DFT results

Calculations on a defect pair of N at the O position and a missing O atom in zircon (ZrSiO4) (charge +3, atom: Zr with 6 O at 2.04 to 2.32 Å and 1 N at 2.38 Å, 2.4 Å from the defect) with PBEsol ΔSCF on r²SCAN geometries (remark: such values missed their lab check, which had only other elements) yield a Zr 3d core-level shift (CLS) referenced to the ideal bulk crystal of 0.91 eV.
Calculations on Si-Si oxidation in the Si(SiH3)(OH)2-SiH3 silicon cluster model by H2O2(aq) (6 further explicit waters, etchant at 1 mol/L, multistep oxidation) with LC-ωPBE-D3(BJ)/SMD//B3LYP-D4 (remark: this method missed its lab check; in ωB97M-V/SMD it lies below a neighboring minimum, so is no barrier from that side) yield a first transition-state free energy with respect to infinitely separated reactants (silicon–oxygen bond formation and hydrogen transfer, 25 °C) of 67.9 kJ mol⁻¹.
Calculations on a defect pair of C at the O position and C at the O position in polar orthorhombic HfO2 (space group Pca21) (charge 0, at a 4-fold site of O, C1 symmetry) with RPBE at r²SCAN's lattice yield a d(C–C) at the defect of 1.383 Å.
Calculations on an O atom (bonded to 2 In and 1 Ga at 1.90 to 2.10 Å) in amorphous In-Ga-Zn oxide (In:Ga:Zn = 2:1:3) (defect-free, quenched sample 6) with LAK on r²SCAN geometries (remark: such values missed their lab check; a learned potential made the glass) yield a ¹⁷O quadrupolar coupling constant C_Q of 4.89 MHz.